Simulation summary

formula	space group	method	remark	energy of formation [eV/atom]
tetragonal SrLa4Te5	I4/mmm, tetragonal	BEEF-vdW	doubtful: it includes the strain energy of another functional's geometry	-1.60